1. V$_3$Al$_2$ [C2/c, No. 15]: r2SCAN occupation n_3d per V atom 4.0, V 3d-band center vs. E$_F$ (occupied states) -1.64 eV, occupation n_3p per Al atom 2.4, Al 3p-band center vs. E$_F$ (occupied states) -3.35 eV
2. Rb2NiCrSe4 [Fddd]: r2SCAN+rVV10 occupation n_4p per Se atom 4.7, centre of gravity of the occupied Se 4p states with respect to the top of the valence band -2.60 eV
3. C14H20CoSi2 [P21]: r2SCAN+rVV10 occupation n_3d per Co atom 7.6, centre of gravity of the occupied Co 3d states with respect to the top of the valence band -2.37 eV, occupation n_3p per Si atom 2.2, centre of gravity of the occupied Si 3p states with respect to the top of the valence band -5.44 eV, occupation n_2p per C atom 3.3, centre of gravity of the occupied C 2p states with respect to the top of the valence band -6.52 eV
4. K$_3$NaAg$_2$Sb$_2$ [Pm, No. 6]: r2SCAN+rVV10 occupation n_5p per Sb atom 4.5, centre of gravity of the occupied Sb 5p states with respect to the top of the valence band -1.00 eV